- monoclinic Pt6B(001) slab (space group C2/c): DFT (r2SCAN) specific surface energy 1.6 J m⁻²
- trigonal Cu2Pd8GaRh2Te20Cl3 (space group P-3m1): r2SCAN+rVV10 formation energy per atom -0.4 eV/atom
- BaSrAlTaO6 (space group P63/mmc): DFT (r2SCAN) shear modulus G 102 GPa, Young's modulus 254 GPa
- rhombohedral Ni3IrSe8(2-1-13) slab (space group R-3): DFT (r2SCAN) specific surface energy 0.5 J m⁻²
- tetragonal TiTe4 (space group P4/mcc): hybrid DFT (HSE06) calculated energy gap 0.0 eV
- trigonal HfMo6S14Cl12 (space group P-3m1): r2SCAN+D4 formation energy per atom -1.1 eV/atom
- monoclinic V4WMo3O22 (space group Cc): hybrid DFT (HSE06) calculated minimum direct band gap 2.47 eV
- orthorhombic Ca2CuO3(001) slab (space group Immm): DFT (r2SCAN) specific surface energy 0.9 J m⁻²
- Th3HfO8 (space group Pm-3m), (221) surface: DFT (r2SCAN) (remark: perhaps lowered by a distortion) specific surface energy 1.0 J m⁻²
- orthorhombic Rb2BeZnP2 (space group Pmma): hybrid DFT (HSE06) calculated energy gap 1.3 eV
- tetragonal Li2CdSiSe4 (space group I-42m): DFT (r2SCAN) volume 24 A^3/atom
- trigonal Ga3AlSbAs3 (space group P3m1): r2SCAN+rVV10 ρ 5.04 g/cc, signed distance to the hull of all other phases (positive above) 49 meV atom⁻¹, cohesive energy per atom 3.48 eV/atom
- hexagonal KTaW8Se6S12 (space group P63/mmc): r2SCAN+rVV10 formation energy per atom -0.9 eV/atom
- Tm3Al5O12 (space group Ia-3d), (100) surface, another cut: DFT (r2SCAN) (remark: may be polar) specific surface energy 2.6 J m⁻²
- CuBe2GaSe4 (space group I-4): DFT (r2SCAN) shear modulus G 43 GPa, Young's modulus 109 GPa
- Ir6Pd2B8Br3 (space group P-1): DFT (r2SCAN) B0 41 GPa
- monoclinic RhSnBr5 (space group P21): DFT (r2SCAN) magnetization M 0.0 μB/atom
- tetragonal PbSiO4 (space group I41/amd): DFT (r2SCAN) shear modulus G 67 GPa, Young's modulus 178 GPa
- K29Li3Si32 (space group R-3): hybrid DFT (HSE06) calculated energy gap 2.3 eV
- monoclinic Hf3Zr3O10Se2 (space group Pc): hybrid DFT (HSE06) calculated energy gap 2.4 eV
- triclinic CuMg4Zn12Be2AlTe20 (space group P1): DFT (r2SCAN) formation energy per atom -0.6 eV/atom
- orthorhombic CuNiVO4 (space group Imma): r2SCAN+U B0 166 GPa
- PdPtSb2Se2 (space group P21), (100) surface: r2SCAN+rVV10 workfunction 5.0 eV
- SnONH (space group R3m): r2SCAN+rVV10 ρ 5.49 g/cc, signed distance to the hull of all other phases (positive above) 52 meV atom⁻¹, cohesive energy per atom 4.14 eV/atom
- monoclinic RbKCuVTe4(011) slab (space group P2/c): r2SCAN+rVV10 specific surface energy 0.2 J m⁻²
- beta-MoO3(001) slab (space group P21/c): r2SCAN+U specific surface energy 0.3 J m⁻²
- monoclinic BaBi2S4 (space group C2/c): DFT (r2SCAN) magnetization M 0.0 μB/atom
- monoclinic Eu4Hf13N21 (space group C2/m), neutral vacant N site: DFT (PBEsol) ΔM_tot per vacancy 2.68 Bohr magnetons
- hexagonal ThCuAl (space group P63/mmc): DFT (r2SCAN) formation energy per atom -0.3 eV/atom
- bcc Cr(110) slab: DFT (r2SCAN) specific surface energy 2.8 J m⁻² [measured: Cr (Im-3m): mean surface energy = 2.3 J/m² (at the melting point)]
- hexagonal ThGa2Si2 (space group P63/mmc): DFT (r2SCAN) magnetization M 0.0 μB/atom
- monoclinic BiTeSe (space group C2/m): r2SCAN+rVV10 formation energy per atom -0.3 eV/atom